Computed values

Ti3Fe2Bi6O18 in Cm, monoclinic; UppASD on a fit to orders in HSE06; Néel temperature that the spin dynamics takes: 532 K; frequency of the highest magnons at 300 K: 16.8 THz; width of the highest magnons' line at 300 K: 1.4 THz